Task: estimate the PET-OMat-S (machine-learned potential) result for CaAuCuGe2 (I-4m2).
Answer: lowest optical phonon at the zone centre (negative if imaginary) 35.59 cm⁻¹

Task: estimate the PET-MAD-S 1.6 (machine-learned potential) result for NbTiSi (I4/mmm).
Answer: energy of formation -0.68 eV/atom

Q: What does PBEsol give for Ba4In5GaSi2 (Imm2)?
A: The density of states within about 0.4 eV of the Fermi level is 0.569 states/eV per atom and the highest zone-centre vibration of the computed cell is 262.5 cm⁻¹.

Q: What does PBEsol give for CsCdCl3 (P63/mmc) (remark: without LO-TO splitting)?
A: The top optical phonon is 250 cm-1.

Task: estimate the TM result for VGaF6 (R-3) (+2.25% biaxial strain in the (0001) plane, other dimensions held).
Answer: largest spin moment on one atom 1.830 μB, energy relative to the unstrained cell 0.715 meV/atom and mean in-plane stress, positive in tension 1.637 GPa

Q: What does PBEsol give for Li4AgAu3Te4 (C2/m)?
A: The transverse speed of sound in a polycrystal is 1.079 km/s and the elastic Debye temperature is 123.8 K.

Q: What does PET-OMat-S (machine-learned potential) give for RuGa2Al6 (P-62m)?
A: The shear modulus (Hill average) is 35.47 GPa, the Young's modulus (Hill average) is 93.51 GPa, the elastic constant C11 is 151.7 GPa, the elastic constant C12 is 65.63 GPa, the elastic constant C13 is 66.02 GPa and the elastic constant C33 is 94.98 GPa.

Q: What does PBEsol give for FePd2Cu (P4/mmm) (+1.5% uniaxial strain along [001], other dimensions held)?
A: The net moment is 0.87 μB/atom.